At the r2SCAN and HSE06 level, tetragonal AgCaF4 (I4/mcm) shows a highest LO frequency of the IR-active modes of 504 1/cm. According to DFT-r2SCAN, RbCaH3 (Pm-3m) has a highest LO frequency of the IR-active modes of 1231 1/cm.